First-principles data

Task: estimate the LAK on r²SCAN geometries result for a Zn atom (bonded to 5 O; 2.66 Å from the defect) at interstitial H (charge -1; as a hydroxyl; nearest metals Ga at 2.3 Å, Ga at 2.4 Å, Zn at 2.4 Å, In at 2.6 Å and Zn at 2.7 Å) in InGaZnO4 in the amorphous phase (remark: such values missed their lab check; a learned potential made the glass; it may ionize in a larger cell; metals trap two of the electrons, and in HSE06 such forms are almost never as stable as charge +1; includes a lasting rearrangement of the glass).
Answer: ⁶⁷Zn quadrupole coupling constant (C_Q) 22.6 MHz

Q: What does PBE0-D3(BJ) give for gaseous AlMe2(OtBu)?
A: The total dipole moment is 0.81 D, the HOMO level is -7.36 eV, the computed HOMO–LUMO gap is 6.94 eV, the ZPE correction to the electronic energy is 517.0 kJ mol⁻¹, the S°_298 is 461 J/(mol K) and the harmonic frequency of the mode with the highest IR intensity is 1086 cm⁻¹.

Q: What does r²SCAN+rVV10 give for the reaction RuO4 → RuO3* + O* at a full inhibitor layer of 1,2,4-triazole (bound by triazole → C2H2N3* + ½ H2; 5.6 per nm²) on bare TiN(100) (1.78 nm² cell) (remark: not checked against measurements)?
A: The ΔE, separated reactants → adsorbed products is -2.01 eV.

Q: What does rev-vdW-DF2//r²SCAN+rVV10 give for the reaction B(CH3)3(g) → B(CH3)2* + CH3* (dissociative adsorption) at two neighbouring atoms of a step's edge (bare Si and bare Si) on otherwise H-passivated 4H-SiC(000-1) surface with bilayer-high steps (2.62 nm² slab cell) (remark: r2SCAN+rVV10 missed its lab check on barriers; a spin crossing wasn't calculated)?
A: The activation energy from the adsorbed state is 0.30 eV and the backward reaction barrier is 1.50 eV.

Task: estimate the LAK on r²SCAN geometries result for an O atom (bonded to 3 Ga; 3.12 Å from the defect) at interstitial H (charge -1; as a hydroxyl; nearest metals Ga at 2.5 Å, In at 2.6 Å, Ga at 2.6 Å, In at 2.8 Å and Ga at 2.9 Å) in amorphous In-Ga oxide (In:Ga = 1:2) (remark: such values missed their lab check; a learned potential made the glass; metals trap two of the electrons, and in HSE06 such forms are almost never as stable as charge +1; includes a lasting rearrangement of the glass).
Answer: oxygen-17 quadrupolar coupling C_Q 4.36 MHz

Task: estimate the scalar-relativistic PBE0 result for the Co + Zr system (two neutral atoms in free space) (lowest state found, head-on (180° c.m. scattering), c.m. energies) (remark: not checked against measurements).
Answer: minimum interatomic separation R_min in a collision at 1000 eV 0.594 angstrom and minimum interatomic separation R_min in a collision at 3000 eV 0.4142 angstrom

Task: estimate the RPBE + Boltzmann transport result for L10 TiAl (remark: the same calculation in r2SCAN missed its lab check).
Answer: ρ_a(673 K), phonon-limited 40.4 micro-ohm cm, electrical resistivity due to phonon scattering at 673 K, current along c 69.4 micro-ohm cm and orientationally averaged phonon-limited resistivity at 673 K 47.0 micro-ohm cm

Q: What does ωB97M-V//ωB97X-D3(BJ) give for the gas-phase dissociation MePO3H2 → CH3P(O)OH + OH (parent molecule: methylphosphonic acid) (remark: not checked against measurements)?
A: The bond dissociation energy at 0 K is 5.12 eV.